Formula  Symmetry  Case  Functional  Remark  Result
MgHg2Te3  Imm2  at 4 GPa  PET-OMat-S (machine-learned potential)  -  cell volume per atom 32.8 Å³/atom
trigonal S3 Ta1 Te1 W1  P3m1  +3% uniaxial strain along [1-100]  rVV10  -  lowest zone-center optical phonon frequency (negative if imaginary) 20.30 cm^-1
Mo2PdSi3  Amm2  -  DFT-HSE06  -  formation energy -0.12 eV atom⁻¹
LaY3PSbBi2  Pm  -  optB88-vdW  -  theoretical E<sub>gap</sub> 0.00 eV
hexagonal Pt3 Si2 Sr1  P6/mmm  -  DFT-HSE06  -  cell volume per atom 17.4 Å³/atom
rock-salt hafnium monocarbide  -  -  DFT (LDA)  -  cell volume per atom 11.9 Å³/atom
monoclinic Ga3 S2 Sb1 Se4  Cm  -  DFT-r2SCAN  -  formation energy -0.56 eV atom⁻¹
cubic Al1 Cl6 Cs2 Li1  Fm-3m  +0.75% biaxial strain in the (111) plane  DFT-HSE06  without LO-TO splitting  highest Γ-point phonon frequency 328 cm^-1
rhombohedral Li1 Nb1 Se3  R3c  -  DFT-r2SCAN  -  theoretical smallest direct gap 1.043 eV
CuAlSnSe4  I-4  -1% biaxial strain in the (001) plane  DFT-PBEsol  -  cell volume per atom 24.0 Å³/atom
trigonal Al6 As1 P2 Sb3  P3m1  +3% biaxial strain in the (11-20) plane, other dimensions held  HISS  -  theoretical E<sub>gap</sub> 1.11 eV
rhombohedral Cl1 H1 O1 Th1  R-3m  -  HSE06+D3(BJ)  -  theoretical E<sub>gap</sub> 5.19 eV